1. Si(SiH3)3-Br + HF2⁻ (Si-Br cleavage in water, cluster model of halogen-etched Si), associative pathway, 3 additional explicit waters, etchant concentration 1 mol/L: r2SCAN-D4/SMD//B3LYP-D4 (remark: this method missed its lab check; rough, as its top isn't a saddle) Gibbs energy of activation at 25 °C taken as the largest increase from the reactants or any preceding minimum 53.4 kJ mol⁻¹, lg(k/s⁻¹) per bond from Eyring theory at 25 °C and c(etchant) = 1 mol/L 3.4